4H-silicon carbide, Sc$_{C}$ center, polytype 4H, h site, charge q = +1, relaxed off-site into a configuration resembling Sc_i–V_C, free-carrier scattering omitted, defect density 1e20/cm³, directional average by PBEsol (partly with r2SCAN force constants) + T-matrix and Boltzmann transport (remark: the same calculation in r2SCAN missed its lab check on dopants that give free carriers; the defect's scattering is probably a little low; from a small supercell, whose images affect the defect strongly) => reduction in lattice thermal conductivity at 300 K 62 %, defect contribution to the thermal resistivity at 300 K 3.8 m K/kW